Calculated properties

A (001)-oriented film of Ir (thickness ≈ 10 Å, Ru substituted for the outermost Ir) was studied in DFT-PBEsol, where its ⟨dNN⟩ equals 2.625 angstrom, its thickness t measured between outermost atomic centres equals 7.441 angstrom and its dNN between a substituted site and the rest of the film equals 2.604 angstrom.